Formula & Symmetry & Theory & Result \\
\hline
MgAuO2 & P-1 & r²SCAN + spin-orbit coupling & spin splitting ΔE_VB 0.00 meV; α (VB spin splitting) 0.00 eV Å; spin-splitting energy ΔE (CB) 0.00 meV; k-linear conduction-band spin-splitting coefficient 0.00 eV Å \\
trigonal KNaTeF6 & P312 & r²SCAN shifted to the HSE06 gap & direct absorption edge (α = 1 μm⁻¹) 5.29 eV; theoretical excess of the optical onset over the energy gap 0.06 eV; direct absorption edge (α = 10 μm⁻¹) 5.43 eV; linear absorption coefficient (direct transitions, 589 nm) 0.00 per μm; ideal PCE at 0.5 μm absorber thickness (direct transitions only) 0.0 % \\
orthorhombic Sc2ZrZn2 & Cmcm & DFT (r2SCAN) & saturation magnetization 0.029 T; P(E_F) 4 % \\
monoclinic C10H12S3 & C2/m & r²SCAN+rVV10 & ΔE_f -0.1 eV per atom \\
trigonal ZnPtF6 & P-31c & DFT (r2SCAN) & theoretical minimum direct band gap 2.69 eV; theoretical band gap with SOC 2.47 eV \\
tetragonal Mg8InGa5 & I-4 & DFT (r2SCAN) & volume-normalised absorption cross-section of a small spherical particle in water over 400–700 nm 7.2 μm²/μm³; volume-normalised absorption cross-section of a small spherical particle in water over 700–1350 nm 1.7 μm²/μm³ \\
Ba2Au4GeSb3 & P-4m2 & r²SCAN+rVV10 & 5d-projected local density of states at the Fermi level per eV per barium atom 0.24; 5d-projected local density of states at the Fermi level per eV per gold atom 0.11; 4s-projected local density of states at the Fermi level per eV per germanium atom 0.028; 4p-projected local density of states at the Fermi level per eV per germanium atom 0.51; 5s-projected local density of states at the Fermi level per eV per antimony atom 0.034; 5p-projected local density of states at the Fermi level per eV per antimony atom 0.39 \\
monoclinic ZrV2Se4 & Cm & r²SCAN shifted to the HSE06 gap & theoretical excess of the optical onset over the energy gap 0.22 eV; direct absorption edge (α = 10 μm⁻¹) 1.43 eV; linear absorption coefficient (direct transitions, 589 nm) 25 per μm; ideal PCE at 0.5 μm absorber thickness (direct transitions only) 25.3 % \\
rhombohedral Ta3NbTe8 & R-3m & r²SCAN+rVV10 & distance between the nearest tantalum and tellurium atoms 2.79 angstrom; distance between the nearest niobium and tellurium atoms 2.80 angstrom \\
Cs4RbCuO2Se & P4/mmm & r²SCAN+rVV10 shifted to the HSE06 gap & n_∞ 1.83; electronic dielectric constant 3.37; n(589 nm) 1.91; birefringence Δn at long wavelengths 0.012; optical birefringence at 589 nm 0.024; direct absorption edge (α = 1 μm⁻¹) 2.71 eV \\
monoclinic Ca2InBiAs & P21/m & r²SCAN+rVV10 & mean Ca Bader volume 15.4 Å^3; mean In Bader volume 26.0 Å^3; mean Bi Bader volume 42.1 Å^3; mean As Bader volume 41.6 Å^3 \\
tetragonal Ba8AuBi5 & I-4 & r²SCAN+rVV10 & distance between the nearest barium and bismuth atoms 3.48 angstrom; distance between the nearest barium and gold atoms 3.57 angstrom \\
orthorhombic CaPtIn & Pnma & DFT (r2SCAN) & electric field gradient V_zz at Ca 1.54 ×10²¹ V/m²; Ca quadrupolar asymmetry parameter η_Q 0.03; size of the Ca NMR quadrupolar coupling C_Q 1.52 MHz; max. NQR freq. (Ca) 0.325 MHz; electric field gradient V_zz at In -8.36 ×10²¹ V/m²; In quadrupolar asymmetry parameter η_Q 0.33 \\
triclinic C16H15NO2 & P1 & r²SCAN+rVV10 & mean Bader effective charge Q_B of C 0.15 e; mean Bader effective charge Q_B of H 0.08 e; mean Bader effective charge Q_B of O -1.21 e; mean Bader effective charge Q_B of N -1.32 e \\
monoclinic Sc5Te8 & C2/m & r²SCAN+rVV10 & N(E_F) including spin-orbit coupling 0.23 per eV per atom \\
hexagonal Fr4K2BiSb & P-6m2 & hybrid DFT (HSE06) & theoretical minimum direct band gap 0.47 eV; theoretical band gap with SOC 0.00 eV \\